Computed values

Q: What does ωB97X-D3(BJ) give for gaseous SiF3(OMe)⁻ (doublet, anion of: trifluoro(methoxy)silane) (remark: the ion is at best metastable)?
A: The largest ∠F–Si–O is 165 deg.